Simulation summary

the Σ59 (7-13)[11-2] symmetric tilt grain boundary in CsCl-type NiAl; PBEsol + Landauer transport (remark: the same calculation in r2SCAN missed its lab check on pure metals' clean boundaries); RA 0.677 fΩ m²; 1 − T̄ (T̄ = mean electron transmission probability) 40.8 %; Landauer conductance per unit cross-sectional area 0.6025 ×10¹⁵ S/m²
asymmetric 50.1° grain boundary (2 -3 0)/(-2 8 -7) (Σ39) in fcc Ir; PBEsol + spin-orbit coupling + Landauer transport (remark: the same calculation in r2SCAN missed its lab check); RA 0.626 fΩ m²; R̄ (incident from (2 -3 0) grain) 55.0 %; R̄ (incident from (-2 8 -7) grain) 54.4 %; Landauer conductance per unit cross-sectional area 0.8732 ×10¹⁵ S/m²
the Σ17 (530)[001] symmetric tilt grain boundary in bcc Mo; LAK + Landauer transport (remark: the same calculation in r2SCAN missed its lab check); RA 0.942 fΩ m²; 1 − T̄ (T̄ = mean electron transmission probability) 52.1 %; Landauer conductance per unit cross-sectional area 0.5534 ×10¹⁵ S/m²
Σ37 (750)[001] symmetric tilt grain boundary in fcc Cu; r²SCAN + Landauer transport (remark: this method missed its lab check); RA 0.0943 fΩ m²; 1 − T̄ (T̄ = mean electron transmission probability) 9.92 %; Landauer conductance per unit cross-sectional area 1.053 ×10¹⁵ S/m²
the bcc Mo(110) / 1 atomic plane of hcp Ti(0001) / bcc Mo(110) junction, listed from the bottom up, matched at 15:14:15 surface cells, strained by up to 0.9%, close-packed rows parallel; LAK + Landauer transport (remark: the same calculation in r2SCAN missed its lab check on sharp joins of pure metals; an idealized interface; a layer is distorted or partly rebuilt); RA 0.790 fΩ m²; 1 − T̄ (T̄ = mean electron transmission probability) 46.5 %; Landauer conductance per unit cross-sectional area 0.5889 ×10¹⁵ S/m²
hcp Ru(0001) / 7.2 O atoms per nm² / CsCl-type RuAl(110) junction, lowest layer listed first, 15 and 8 surface cells matched, strain within 2%, close-packed rows parallel; PBEsol + Landauer transport (remark: the same calculation in r2SCAN missed its lab check on sharp joins of pure metals; an idealized interface; its magnetic state is unsure; a lower structure may exist); RA 1.61 fΩ m²; 1 − T̄ for electrons incident from the lower Ru (T̄ = mean transmission probability) 73.5 %; mean electron reflection probability for incidence from the upper RuAl 67.7 %; Landauer conductance per unit cross-sectional area 0.4392 ×10¹⁵ S/m²
symmetric tilt grain boundary (3 3 10)[1-10] of C11b-type WSi2; r²SCAN + Landauer transport (remark: this method missed its lab check on pure metals' clean boundaries; sensitive to the cell, as the crystal has few channels; may not be converged); RA 9.75 fΩ m²; 1 − T̄ (T̄ = mean electron transmission probability) 59.9 %; Landauer conductance per unit cross-sectional area 0.06144 ×10¹⁵ S/m²
fcc Rh(111) / Mo-terminated A15 Mo3Si(001) junction, stacking from bottom to top, 15:4 coincidence cell, strain ≤ 1.4%, close-packed rows rotated by 14° from one crystal to the next; r²SCAN + Landauer transport (remark: this method missed its lab check on sharp joins of pure metals; an idealized interface; may not be converged; it has moments that may be an artifact); RA 1.34 fΩ m²; 1 − T̄ for electrons incident from the lower Rh (T̄ = mean transmission probability) 79.3 %; mean electron reflection probability for incidence from the upper Mo3Si 43.1 %; Landauer conductance per unit cross-sectional area 0.4577 ×10¹⁵ S/m²
Σ29 (520)[001] symmetric tilt grain boundary in fcc Au; r²SCAN + Landauer transport (remark: this method missed its lab check); RA 0.256 fΩ m²; 1 − T̄ (T̄ = mean electron transmission probability) 18.6 %; Landauer conductance per unit cross-sectional area 0.7261 ×10¹⁵ S/m²
Σ3 (33-1)/(1 1 13) [1-10] asymmetric tilt grain boundary in rhodium, fcc phase; r²SCAN + Landauer transport (remark: this method missed its lab check); RA 0.299 fΩ m²; R̄ (incident from (33-1) grain) 40.0 %; R̄ (incident from (1 1 13) grain) 42.2 %; Landauer conductance per unit cross-sectional area 1.373 ×10¹⁵ S/m²
fcc Al(111)/hcp Ru(0001)/fcc Al(111) junction with 4 atomic layers of Ru, bottom → top, strain ε_max = 3%, 0° between close-packed rows, aligned leads; PBEsol + Landauer transport (remark: the same calculation in r2SCAN missed its lab check on sharp joins of pure metals; an idealized interface); RA 1.41 fΩ m²; 1 − T̄ (T̄ = mean electron transmission probability) 68.1 %; Landauer conductance per unit cross-sectional area 0.4812 ×10¹⁵ S/m²
12.3 F/nm² at the interface of two hcp Ru(0001) crystals, stack given from the bottom upwards, close-packed rows aligned; PBEsol + Landauer transport (remark: the same calculation in r2SCAN missed its lab check on sharp joins of pure metals; an idealized interface); RA 2.81 fΩ m²; 1 − T̄ (T̄ = mean electron transmission probability) 82.6 %; Landauer conductance per unit cross-sectional area 0.2943 ×10¹⁵ S/m²
Σ41 (338)[1-10] symmetric tilt grain boundary in bcc Ta; r²SCAN + Landauer transport (remark: this method missed its lab check; may depend on the cell's size); RA 0.763 fΩ m²; 1 − T̄ (T̄ = mean electron transmission probability) 57.0 %; Landauer conductance per unit cross-sectional area 0.7475 ×10¹⁵ S/m²
junction of two Cu3Au-type Al3Sc(111) electrodes separated by a layer of O with an areal density of 27.7 atoms nm⁻², bottom layer named first, in-plane close-packed rows parallel, upper lead aligned with lower lead; PBEsol + Landauer transport (remark: the same calculation in r2SCAN missed its lab check on sharp joins of pure metals; an idealized interface; tunneling, so only an order of magnitude; a lower structure may exist); RA 209 fΩ m²; 1 − T̄ (T̄ = mean electron transmission probability) 99.1 %; Landauer conductance per unit cross-sectional area 0.004754 ×10¹⁵ S/m²
the bcc Mo(110) / one sheet of graphene / CsCl-type NiAl(110) junction, listed from the bottom up, matched at 19:26:12 surface cells, strained by up to 2.5%, each crystal's close-packed rows turned from the last one's by 5° then 8°, taking the sheet's zigzag rows; PBEsol + Landauer transport (remark: the same calculation in r2SCAN missed its lab check on sharp joins of pure metals; an idealized interface); RA 10.2 fΩ m²; 1 − T̄ for electrons incident from the lower Mo (T̄ = mean transmission probability) 92.3 %; mean electron reflection probability for incidence from the upper NiAl 91.3 %; Landauer conductance per unit cross-sectional area 0.09029 ×10¹⁵ S/m²
a fault with a vector of about [0.6 -0.7 0.5], which began as the Ir-rich antiphase boundary on (2 1 0) with displacement vector 1/2[1 -1 1] in CsCl-type IrAl; r²SCAN + Landauer transport (remark: this method missed its lab check on pure metals' clean boundaries; it slid to another displacement vector as it relaxed); RA 5.17 fΩ m²; 1 − T̄ (T̄ = mean electron transmission probability) 61.8 %; Landauer conductance per unit cross-sectional area 0.1195 ×10¹⁵ S/m²